Calculated properties

nickel thermal ALD on the Ni(111) surface by alternating Ni(CH₂CHCH₂)₂ and H₂ pulses, doses: 10 Pa for 2 s then 100 Pa for 10 s, with 5 s purges by a mean-field microkinetic model on rev-vdW-DF2 (worse than guessing on published processes) (remark: this model missed its lab check; the model has no sink for the precursor's carbon, so any that stays limits growth; by-products leave only because the model's crowding weakens their binding; self-limited growth) => net Ni growth per cycle (200 °C) 1.9 atoms/nm²
(0001) GaN capped with Al₂O₃, Al atom (bonded to 5 O at 1.81 to 1.92 Å; 2.3 Å from the defect's centre; 4.4 Å into the amorphous Al2O3 from the interface at the Ga face (0001) of GaN) at interstitial H (charge +1; 5.3 Å into the amorphous Al2O3 from the interface at the N face (000-1) of GaN) in a stack by r2SCAN ΔSCF on HSE06 geometries (remark: atoms' shifts narrowly missed their lab check; one small model of the interface; the glass has partly ordered; includes a wider rearrangement of the stack; the frozen core made Al's shifts 12% off in test molecules) => core-level Al 2p binding-energy shift (relative to the mean line inside the amorphous Al2O3 without the defect) -0.05 eV
Si₂Cl₆ on an a-HfO₂ slab with a surface density of 6.7 F per nm², coverage 0.84 per nm², intact by RPBE-D3//r2SCAN+rVV10 (remark: not checked against measurements; one small patch, and a learned potential made the glass; the surface is metastable, as it has a lower form; at best metastable, as a reacted form is lower in r2SCAN+rVV10) => adsorption energy (negative if bound) -0.68 eV
hydroxylated cubic bixbyite Y₂O₃(111) (3.1 bridging OH/nm²), surface Y atom (bonded to 6 O, and to Cl of the adsorbate; 0.9 Å below the adsorbate-free surface's top heavy atom) beside reacted MoO2Cl2 (split into ClMoO2 (on O and Y) and Cl (on Y)), coverage 0.52 per nm² by HSE06 ΔSCF on r2SCAN+rVV10 geometries (remark: its lab check passed, but had no case like this; other products may be lower; less sure for a transition metal in a compound) => core-level Y 3d5/2 binding-energy shift (relative to the substrate's own line) 0.56 eV
RuAl (Pm-3m), Nb migration by the vacancy mechanism, starting from Nb on Ru's site and a vacancy of Ru, whose lowest pair has Nb moved to Al's site by r²SCAN (remark: not checked against measurements; an upper bound; activation energies built on it missed their lab check) => migration barrier (in all three dimensions) 2.75 eV, top of the highest hop in which the guest moves (above the lowest guest-vacancy pair) 2.01 eV
wurtzite AlN (P63mc), Si on Al's site next to Zr on Al's site, charge 0, spin 1, about C1 symmetry, nucleus: Si with 4 N at 1.71 to 1.79 Å, part of the defect, 3.2 Å from the atom with the most spin by r2SCAN on HSE06 geometries => net spin on the atom (in its Voronoi cell) 0.026 electrons
α-cristobalite SiO2(101) with 4.9 single silanols per nm², band of the bend of OH bonded to Hf and Si (one mode per cell) at the reacting site after the step O-HfBr3* + H2S → O-HfBr2(SH)* + HBr (earlier: HfBr4 binds at O-H and loses Br as HBr), 1.6 nm² cell by r2SCAN+rVV10 (remark: not checked against measurements; the product may have lower forms) => infrared intensity (per cell, field normal to the surface) 140 km/mol
C (Fd-3m), Be on C's site next to a vacancy of C, net spin 0 μB at charge 0 and 1 μB at charge -1 by HSE (remark: such values missed their lab check) => emission width at 0 K (hole capture at charge -1) 0.18 eV
bare Pt(111) substrate, ordered monolayer of the phosphonic acid C2H7O3P (R-PO(OH)2 → RPO3H* + ½ H2, R = ethyl), 3.75 molecules per nm², 1 per cell by rev-vdW-DF2 => mean number of bonds to the surface 2 per molecule, mean bond length from the molecule's O to the surface's Pt 2.17 Å
conversion of one MoF₆(g) with 2 Al(CH₃)₃(g) to Mo(s), releasing 2 AlF₃(g) and 3 C₂H₆(g) by ωB97M-V with measured sublimation enthalpies (remark: this method missed its lab check) => reaction enthalpy at 298 K -9.57 eV
Ga₂O₃ in the amorphous phase, Ga atom (bonded to 5 O at 1.82 to 2.10 Å), defect-free, quenched sample 8 by r²SCAN (remark: such values missed their lab check; a learned potential made the glass) => quadrupole coupling C_Q of ⁷¹Ga -15.3 MHz, field-gradient asymmetry η 0.87
beta-Si₃N₄ (0001) (clean surface), N atom (in C10H29N5Ta; bonded to 2 C and Ta; N-C 1.45 to 1.46 Å, N-Ta 1.99 Å) of reacted Ta(NMe2)5 (split into C8H23N4Ta (on N and Si), H (on N) and C2H6N (on Si)), coverage 0.67 per nm² by HSE06 ΔSCF on r2SCAN+rVV10 geometries (remark: its lab check passed, but had no case like this; the surface is metastable, as it has a lower form; other products may be lower) => core-level N 1s binding energy (from the vacuum level of the adsorbate-free surface, calibrated to one measured line) 404.49 eV, core-level N 1s binding-energy shift (relative to the substrate's own line) 1.84 eV
amorphous ternary oxide containing indium and gallium in a mole ratio of 2 to 1, O atom (bonded to 2 In and 1 Ga; to 3 In and 1 Ga without the defect; 3.03 Å from the defect) at interstitial H (charge +1; as a hydroxyl; nearest metals Ga at 2.5 Å, In at 2.7 Å, In at 2.8 Å, Ga at 3.1 Å and In at 3.1 Å) by LAK on r2SCAN geometries (remark: such values missed their lab check; a learned potential made the glass; includes a lasting rearrangement of the glass) => quadrupole coupling C_Q of ¹⁷O 4.71 MHz
amorphous InGaZnO_x (In/Ga/Zn molar ratio 3/1/1), O atom (neighbours Ga at 1.98 Å (which has 4 O), In at 2.05 Å (4 O), In at 2.06 Å (5 O), Zn at 2.11 Å (4 O); 1.87 Å from the defect) at an O vacancy (charge +2; the missing O was bonded to 3 In and 1 Zn; nearest metals Zn at 2.1 Å, In at 2.3 Å, In at 2.4 Å, In at 2.6 Å and Ga at 3.8 Å), 1 eV broadening, energy scale calibrated to ZnO's measured peak by LAK with a full core hole on r2SCAN geometries (remark: not checked against measurements; a learned potential made the glass) => peak cross-section of the O K-edge absorption (1st of 2 peaks) 1.02 Mb, peak cross-section of the O K-edge absorption (2nd of 2 peaks) 0.84 Mb
tantalum carbide (Fm3̄m), Sn diffusing by the vacancy mechanism, on C's site, paired with a vacancy of C by RPBE on r2SCAN geometries (remark: the same calculation in r2SCAN missed its lab check) => activation energy of diffusion at a fixed vacancy concentration 2.84 eV
F outdiffusion at θ-CuAl₂(001) (Al termination), the most weakly bound atom of an adsorbed layer of 9.6 F atoms/nm² (7 per cell), with the others left on the surface, from its most stable site up to 2.15 Å deep to that on the surface by r2SCAN+rVV10 + harmonic transition-state theory on rescaled rev-vdW-DF2 geometries and vibrations (remark: not checked against measurements; the layer reconstructs the surface, and other reconstructions may be lower; a whole plane shifted sideways, so it may depend on the slab's size; metastable, as a structure with a displaced host atom lies lower; the saddle leads to a state with a displaced host atom) => log10 of the rate constant in s⁻¹ (200 °C) 9.0, log10 of the rate constant in s⁻¹ (300 °C) 9.7, log10 of the rate constant in s⁻¹ (400 °C) 10.1
ruthenium monosilicide (Pm3̄m), in shear on (112) along [11-1], other stresses relaxed by r²SCAN (remark: this method missed its lab check; in r2SCAN an instability sets in before the peak) => ideal shear strength (first peak of the true stress) 19.7 GPa, ratio of the ideal strength to the shear modulus 0.153
polar orthorhombic (Pca21) ZrO2 with Ga on 6.25% of the cation sites and compensating vacancies on 1.56% of the O sites, (001) film at +3% biaxial strain, one quasi-random Zr30Ga2O63 cell, uniform polarization reversal with oxygen crossing the cation planes, through Pbcm by HSE06 on r2SCAN+rVV10 geometries (remark: the polar phase is strongly distorted) => theoretical band gap (at the transition state) 4.52 eV
amorphous ternary oxide containing indium and zinc in a mole ratio of 2 to 1, O atom (bonded to 4 In; 2.95 Å from the defect) at an O vacancy (charge 0; the missing O was bonded to 3 In and 1 Zn; nearest metals In at 1.2 Å, In at 2.2 Å, In at 2.4 Å, Zn at 2.6 Å and In at 3.6 Å) by LAK on r2SCAN geometries (remark: such values missed their lab check; a learned potential made the glass; it may ionize in a larger cell) => quadrupole coupling C_Q of ¹⁷O 1.23 MHz
CH₂CH* on Al-terminated D0₂₃ (tI16) ZrAl₃(110) by optB88-vdW//rev-vdW-DF2 (remark: the same calculation in rev-vdW-DF2 missed its lab check) => formation energy (against CH4(g) and H2(g)) 1.83 eV
bare GaAs(110) facet, reaction H2S → SH* + H* (dissociative adsorption), 1.35 nm² cell by rev-vdW-DF2//r2SCAN+rVV10 (remark: r2SCAN+rVV10 missed its lab check on barriers) => activation barrier (from the adsorbed state) 0.98 eV, transition-state energy (relative to the separated reactants) 0.24 eV, reverse barrier 1.01 eV
reaction Co(Me-amd)2* → Co(Me-amd)* + Me-amd* on Co/Si-terminated CoSi(100) precovered with 14.1 Si per nm², 1.56 nm² cell, Me-amd: N,N'-dimethylacetamidinate by optB88-vdW//rev-vdW-DF2 (remark: the same calculation in rev-vdW-DF2 missed its lab check on clean surfaces' barriers; the barrier may be far too high, as the path may not begin at the reactant's lowest pose; the surface itself rearranges; the saddle is mainly another motion than the bond's breaking; DFT didn't follow the whole path) => energy of the transition state relative to the gas-phase reactant -2.93 eV
step RhF₆* + H* → RhF₅* + HF* on Rh(111) with a preadsorbed H coverage of 9.9 nm⁻², 1.01 nm² cell by harmonic transition-state theory on optB88-vdW//rev-vdW-DF2 (remark: the same calculation in rev-vdW-DF2 missed its lab check on clean surfaces' barriers; the barrier may be too low, as DFT didn't follow the whole path; DFT didn't follow the whole path; may be too fast, as any rise to the separated fragments isn't counted) => log10 of the forward rate constant in s⁻¹ (200 °C, per site at unit coverages) 5.0, log10 of the forward rate constant in s⁻¹ (300 °C, per site at unit coverages) 6.5, log10 of the forward rate constant in s⁻¹ (400 °C, per site at unit coverages) 7.5
InGaZnO4, recoiling O atom, layered, Ga/Zn-ordered structure, axes b < a < c, bonded to 1 Ga and 3 In, 182-atom cell at 0 K, kicked about 3° off [010], 43° from pointing at a bonded neighbour, on a line that passes 0.2 Å from the O atom 3.3 Å ahead, one trajectory after a recoil of 15.7 eV by r2SCAN molecular dynamics (remark: may be off, as a trajectory didn't conserve energy well; may depend on the k-points and the cell's size) => potential energy over the perfect crystal's (at 27.36 fs) 9.93 eV, potential energy over the perfect crystal's (at 42.33 fs) 10.71 eV, potential energy over the perfect crystal's (at 62.83 fs) 10.14 eV, potential energy over the perfect crystal's (at 93.12 fs) 11.91 eV, potential energy over the perfect crystal's (at 141.31 fs) 10.49 eV, potential energy over the perfect crystal's (at 210.94 fs) 10.04 eV
the gas-phase protolysis CrO2Cl2 + HI → CrO2ClI + HCl by PBE0-D3(BJ)//ωB97X-D3(BJ) (remark: the same calculation in ωB97M-V missed its lab check on transition metals' reaction enthalpies) => reaction enthalpy at 298 K -14.4 kJ/mol
monolayer MoS₂ capped with amorphous SiO₂, Si atom (bonded to 4 O at 1.58 to 1.80 Å; 2.7 Å from the defect's centre; 3.8 Å into the amorphous SiO2 from the interface) at an O vacancy (charge +2; 1.8 Å into the amorphous SiO2 from the interface) in a stack by PBEsol ΔSCF on HSE06+D3(BJ) geometries (remark: atoms' shifts narrowly missed their lab check; one small model of the interface; includes a wider rearrangement of the stack; the frozen core made Si's shifts 12% too large in test molecules) => core-level Si 2p binding-energy shift (relative to the same atom without the defect) 2.05 eV, initial-state part of the Si 2p shift (relative to the same atom without the defect) 2.19 eV, final-state (screening) part of the Si 2p shift (relative to the same atom without the defect) -0.14 eV
wurtzite GaN (P63mc), Be on Ga's site next to Mn on Ga's site, in its lowest form at each charge by HSE (remark: not checked against measurements) => change in formation energy at a hydrostatic volume change of -1.5% (charge -1, Fermi level at the valence band top) -108 meV, change in formation energy at a hydrostatic volume change of +1.5% (charge -1, Fermi level at the valence band top) 98 meV, change in formation energy at -2% biaxial strain in the (001) plane (charge -1, Fermi level at the valence band top) -261 meV, change in formation energy at +2% biaxial strain in the (001) plane (charge -1, Fermi level at the valence band top) -12 meV, change in formation energy at -1% strain under uniaxial stress along [100] in the most favourable orientation (charge -1, Fermi level at the valence band top) -75 meV, change in formation energy at +1% strain under uniaxial stress along [100] in the most favourable orientation (charge -1, Fermi level at the valence band top) -14 meV
gas-phase oxidative addition WCp2 + HBr → WHCp2Br by r2SCAN-D4//ωB97X-D3(BJ) (remark: the same calculation in ωB97M-V missed its lab check on transition metals' reaction enthalpies; strong spin-orbit coupling is left out) => reaction enthalpy at 298 K -234.9 kJ/mol
Ru (P63/mmc), ordered alloy with Mn on 1 of 16 Ru sites, neutral Ru15Mn cell of symmetry P-6m2, in tension along [0001], other stresses relaxed by RPBE (remark: not checked against measurements; earlier instabilities weren't tested; the pure host has one before its peak) => ideal tensile strength (first peak of the true stress) 32.9 GPa, engineering tensile strain at the peak stress 11 %, change in the ideal tensile strength from the pure host's -17.4 %
one additional S atom incorporated in an amorphous MoN matrix, in one cell, at the most stable site, with nearby atoms Mo 2.32, Mo 2.48, Mo 2.71, Mo 2.82 Å away by r²SCAN (remark: a most stable site has a host atom moved to another place, and a lower one may have been missed; a learned potential made the glass) => vibrational frequency of S in the fixed host (lowest of three modes) 186 cm⁻¹, vibrational frequency of S in the fixed host (middle of three modes) 209 cm⁻¹, vibrational frequency of S in the fixed host (highest of three modes) 353 cm⁻¹
N substituting for O near the SiO₂/GaN interfaces on both polar faces, 2.3 Å into the amorphous SiO2 from interface 1, the Ga face, (0001), of GaN against SiO2, at a site bonded to 2 Si by HSE (remark: one site in one model; this method missed its lab check) => transition level above valence band of GaN (+1/0) 0.31 eV, transition level below conduction band of GaN (+1/0) 2.90 eV, transition level above valence band of amorphous SiO2 (+1/0) 1.36 eV, transition level below conduction band of amorphous SiO2 (+1/0) 6.11 eV, transition level above valence band of GaN (0/-1) 1.94 eV, transition level below conduction band of GaN (0/-1) 1.27 eV
iridium (Fm3̄m), cleavage along a (111) plane doped with Ga at Ir sites, 3.91 Ga per nm² or 1 per 4 primitive cells of the plane, neutral cell, cut between atomic planes 2.22 Å apart by r²SCAN (remark: not checked against measurements) => relaxed work of separation (both faces together) 4.70 J/m²